Calculated properties

| formula | space group | theory | plasma frequency [eV] | rms Fermi velocity [×10⁵ m/s] | resistivity times mean free path [×10⁻¹⁶ Ω m²] | lowest plasma frequency [eV] | highest plasma frequency [eV] | resistivity times mean free path along best axis [×10⁻¹⁶ Ω m²] |
|---|---|---|---|---|---|---|---|---|
| Mg3Sb | I4/mmm | DFT-r2SCAN | 5.07 | 8.43 | 17.0 | 5.04 | 5.08 | 16.9 |
| Mo1 Ni9 Ti2 | P4/mmm, tetragonal | DFT-r2SCAN | 2.31 | 1.93 | 22.6 | 1.37 | 2.65 | 17.6 |
| Cu3 Ge1 Pt4 | I4/mmm, tetragonal | DFT-r2SCAN | 6.30 | 7.93 | 10.2 | 5.73 | 7.32 | 7.81 |
| Ge3 La2 Ni2 | Cmcm, orthorhombic | DFT-r2SCAN | 1.91 | 2.57 | 38.4 | 1.59 | 2.12 | 31.6 |
| Al1 Mn1 V1 | P4/nmm, tetragonal | DFT-r2SCAN | 3.64 | 3.43 | 14.1 | 2.37 | 4.14 | 11.0 |
| Ag3 Au1 La2 Zn4 | P-4m2, tetragonal | DFT-r2SCAN | 4.04 | 4.18 | 14.0 | 3.23 | 4.39 | 11.4 |
| Ag4 Ba3 Ge4 | Immm, orthorhombic | DFT-r2SCAN | 3.31 | 4.71 | 22.1 | 2.98 | 3.69 | 18.6 |
| Ca2 Mg4 Zn3 | C2/m, monoclinic | DFT-r2SCAN | 4.31 | 6.50 | 18.2 | 2.85 | 4.90 | 14.4 |